DFT results

Formula & Space group & Method & Remark & E_f [eV atom⁻¹] \\
\hline
monoclinic Mg6STe5 & #8 & PW91 & doubtful: it includes the strain energy of another functional's geometry & -0.98 \\